At the r2SCAN with HSE06 band edges level, the v(O) defect in magnesium orthosilicate (space group P-3m1) (Wyckoff 6i, at 0.19 0.81 0.22 in direct coordinates) (remark: further charges may be stable) shows a charge-state transition level (2+/0) referenced to the VBM of 3.46 eV and a charge-state transition level (2+/0) under the CBM of 3.21 eV.
At the r2SCAN + SOC level, FePt12Cu3 (space group P4/mmm) shows a MAE/V of -0.22 MJ/m³ and a magnetocrystalline anisotropy energy of -0.31 meV per magnetic atom.
According to DFT (r2SCAN), Mg8Pd2Pt (space group C2/m) has a principal EFG component V_zz at the Pt site of -7.10 ×10²¹ V/m² and a η_Q(Pt) of 0.33.
At the DFT (r2SCAN) level, recoil-free γ-ray resonance absorption by iridium-193 in MgIr2Zn3 (space group Cmmm) shows an iridium quadrupole splitting Δ of -1.49 mm/s, a principal EFG component V_zz at the Ir site of -9.40 ×10²¹ V/m² and a η_Q(Ir) of 0.39.
At the r2SCAN + SOC level, Co4Ni5 (space group I4/mmm) shows a MAE/V of 0.14 MJ/m³, a magnetocrystalline anisotropy energy of 0.0093 meV per magnetic atom, an anisotropy field of 0.26 T, a magnetic hardness parameter κ of 0.31 and an upper bound on (BH)_max of 225 kJ/m³.
According to DFT (r2SCAN), SrLaPd (space group C2/m) has an average Bader volume per Sr atom of 27.1 Å³, an average Bader volume per La atom of 36.7 Å³ and an average Bader volume per Pd atom of 36.4 Å³.
At the HSE06 + SOC level, mobile holes (h⁺) in sodium octahydrotriborate (space group Pmn2_1) shows a Seebeck coefficient at 600 K and a carrier concentration of 1e+18 cm⁻³ of 757 μV/K, a Seebeck coefficient at 600 K and a carrier concentration of 1e+19 cm⁻³ of 559 μV/K, a Seebeck coefficient at 600 K and a carrier concentration of 1e+20 cm⁻³ of 361 μV/K and a Seebeck coefficient at 600 K and a carrier concentration of 1e+21 cm⁻³ of 171 μV/K.
According to DFT (r2SCAN), Sc6Al2N (space group Fm-3m) has a first moment of the normalized scandium partial phonon density of states of 193 cm-1, a first moment of the normalized aluminum partial phonon density of states of 222 cm-1 and a first moment of the normalized nitrogen partial phonon density of states of 427 cm-1.
According to r2SCAN+U+rVV10 shifted to the HSE06 gap, TiF2 (space group Pc) has a refractive index n (λ → ∞) of 2.27, a high-frequency dielectric constant of 5.38, a refractive index n (λ = 589 nm) of 2.88, a Δn (long-wavelength limit) of 1.179, a refractive-index anisotropy at 589 nm of 2.079 and a photon energy at which the direct absorption coefficient reaches 1 μm⁻¹ of 1.83 eV.
At the r2SCAN with HSE06 band edges level, Cl on O's site in Ruddlesden–Popper Sr3Ti2O7 (space group I4/mmm) (site 4e at 0 0 0.31, in the growth that favours it most) (remark: further charges may be stable) shows an energy of formation for net charge 0 with the electron chemical potential at the VBM of 0.92 eV.
At the DFT (r2SCAN) level, recoil-free γ-ray resonance absorption by gold-197 in Pd7Cu4Au (space group P-3m1) shows a gold quadrupole splitting Δ of -0.09 mm/s, a principal EFG component V_zz at the Au site of -0.81 ×10²¹ V/m² and a η_Q(Au) of 0.00.
According to DFT (r2SCAN), Mg3Au2Ga4 (space group C2/m) has a principal EFG component V_zz at the Au site of 28.5 ×10²¹ V/m², a η_Q(Au) of 0.21, a magnitude of the Au quadrupole coupling constant of 377 MHz and a max. NQR freq. (Au) of 190 MHz.